DFT results

Calculations on CsCu2Br3 (space group Cmcm) (+1% uniaxial strain along [010], other dimensions held) with PET-OMAD-S (machine-learned potential) yield a strain-induced change in total energy of 0.122 meV per atom and a uniaxial stress (tension positive) of 0.136 GPa.
With GGA-PBE, we obtain for antifluorite sodium telluride (ε_[111] = +0.8%, uniaxial) a strain-induced change in total energy of 0.189 meV per atom and a uniaxial stress (tension positive) of 0.231 GPa.
With CHGNet 0.3.0 (machine-learned potential), we obtain for B20 iron monosilicide (ε_[001] = +2.4%, uniaxial) a strain-induced change in total energy of 1.040 meV per atom and a uniaxial stress (tension positive) of 1.357 GPa.
With PET-MAD-S 1.6 (machine-learned potential), we obtain for ordered Hf0.375Ti0.625Si (space group Pm) (+1.5% biaxial strain parallel to (001)) a strain-induced change in total energy of 6.446 meV per atom and a mean in-plane stress σ∥ (positive = tensile) of 4.295 GPa.
Calculations on InGa3SeS3 (space group P3m1) (ε_[0001] = -3%, uniaxial) with PET-OMAD-S+D3(BJ) (machine-learned potential) yield a strain-induced change in total energy of 3.739 meV per atom and a uniaxial stress (tension positive) of -1.926 GPa.
With PET-MAD-S 1.6 (machine-learned potential), we obtain for HgZn3S2Te2 (space group P3m1) (-3% biaxial strain parallel to (0001)) a strain-induced change in total energy of 15.69 meV per atom and a mean in-plane stress σ∥ (positive = tensile) of -3.366 GPa.
With PET-OMat-S (machine-learned potential), we obtain for lithium zinc phosphate (LiZnPO4) (space group I-4) (ε_[001] = +2%, uniaxial) a strain-induced change in total energy of 0.583 meV per atom and a uniaxial stress (tension positive) of 0.808 GPa.
Calculations on phosphorus pentafluoride (PF5) (space group P63/mmc) (strained +4.5% in shear between [1-100] and [0001]) with rev-vdW-DF2 yield a strain-induced change in total energy of 0.227 meV per atom and a tangential stress of 0.119 GPa.
With GFN1-xTB (tight binding), we obtain for Si6GeSn5 (space group P3m1) (-1% biaxial strain parallel to (0001)) a strain-induced change in total energy of 1.626 meV per atom and a mean in-plane stress σ∥ (positive = tensile) of -1.080 GPa.
Calculations on SnGe (space group P63mc) (+2.4% biaxial strain in the (11-20) plane, other dimensions held) with GGA-PBE yield a strain-induced change in total energy of 11.63 meV per atom and a mean in-plane stress σ∥ (positive = tensile) of 2.432 GPa.
Calculations on Sn2Si7C (space group P1) (+2.4% biaxial strain parallel to (001)) with GFN1-xTB (tight binding) yield a strain-induced change in total energy of 6.066 meV per atom and a mean in-plane stress σ∥ (positive = tensile) of 1.631 GPa.
With rev-vdW-DF2, we obtain for W3MoSe4Te4 (space group P3m1) (-3% biaxial strain in (0001), no Poisson relaxation) a strain-induced change in total energy of 27.45 meV per atom and a mean in-plane stress σ∥ (positive = tensile) of -6.566 GPa.